formula  space group  method  aggregate shear-wave velocity V<sub>S</sub> [km/s]  Debye temperature from elastic constants [K]
PbMg5Se6  C2/m  DFT (PBEsol)  2.687  318.3
Al<sub>5</sub>InP<sub>6</sub>  P3m1, trigonal  DFT (PBEsol)  3.816  457.6
AgLaAs  P-6m2, hexagonal  DFT (PBEsol)  2.439  283.6
AgLi<sub>3</sub>Ba<sub>4</sub>As<sub>4</sub>  Imm2, orthorhombic  DFT (PBEsol)  2.416  267.2
CaSrNBr  P2/m, monoclinic  PET-OMAD-S (machine-learned potential)  2.818  332.0
RhCu3Ag  Cm  MACE-MPA-0 (machine-learned potential)  2.043  286.0
Au<sub>2</sub>Rb<sub>2</sub>Cs<sub>2</sub>AsP  Pm, monoclinic  PET-MAD-S 1.6 (machine-learned potential)  1.232  126.2
Ga<sub>4</sub>SbAsBi<sub>2</sub>  I-4, tetragonal  hybrid DFT (HSE06)  2.237  241.1
Y2Zn2NiPtGe4  C222  PET-OMat-S (machine-learned potential)  2.234  285.7
RhV  Cmmm, orthorhombic  DFT (PBEsol)  3.134  443.5
Hg<sub>2</sub>BeSe<sub>2</sub>Te  Imm2, orthorhombic  DFT (r2SCAN)  1.692  188.9
Ga<sub>4</sub>Ca<sub>5</sub>SrAs<sub>8</sub>  C2, monoclinic  PET-MAD-S 1.6 (machine-learned potential)  2.552  289.5
Ti2Pt2SiGe  P-4m2  DFT (r2SCAN)  2.766  357.1
Nb<sub>6</sub>C<sub>2</sub>N  P312, trigonal  MACE-MPA-0 (machine-learned potential)  3.148  437.5
ZnGaAlSe3Te  P1  DFT (PBEsol)  2.192  247.3
SrRa<sub>2</sub>SeS<sub>2</sub>  C2/c, monoclinic  PET-MAD-S 1.6+D3(BJ) (machine-learned potential)  2.059  211.4
NaKN<sub>2</sub>Cl  C2/m, monoclinic  PET-MAD-S 1.6 (machine-learned potential)  2.612  318.2
TaNa<sub>3</sub>SeS<sub>3</sub>  Cm, monoclinic  SevenNet-0 (machine-learned potential)  1.068  116.4
AlGaInP<sub>3</sub>  P6<sub>3</sub>mc, hexagonal  DFT (PBEsol)  3.255  385.6
CaTeO4  P2/c  hybrid DFT (HSE06)  3.307  465.2
MnTi<sub>3</sub>  Immm, orthorhombic  DFT (PBEsol)  3.454  469.0
CaPb3Ga4O10  P1  DFT (r2SCAN)  2.491  350.5
AlZnLu  Imma, orthorhombic  DFT (PBEsol)  2.639  331.5
GeSi7  Cmm2  DFT (r2SCAN)  4.422  525.6
ReVB2  Amm2  DFT (PBEsol)  4.320  677.9
magnesium boron nitride (Mg<sub>3</sub>BN<sub>3</sub>)  P4/mmm, tetragonal  DFT (PBEsol)  4.292  649.9
Ni2CuAl  Pmmm  DFT (PBEsol)  3.059  455.9
GaHg<sub>2</sub>AgSe<sub>2</sub>S<sub>2</sub>  Fmm2, orthorhombic  PET-OMAD-S (machine-learned potential)  1.559  179.7
Mg<sub>3</sub>CaAs<sub>2</sub>N<sub>6</sub>  P1, triclinic  PET-OMat-S (machine-learned potential)  4.112  577.9
In<sub>3</sub>Co<sub>2</sub>  P-3m1, trigonal  DFT (PBEsol)  2.479  319.8
ordered Ta<sub>0.5</sub>Nb<sub>0.5</sub>As  Pc, monoclinic  DFT (r2SCAN)  3.159  403.0
Ge<sub>2</sub>Sn<sub>2</sub>Si<sub>3</sub>C  Amm2, orthorhombic  hybrid DFT (HSE06)  3.478  412.8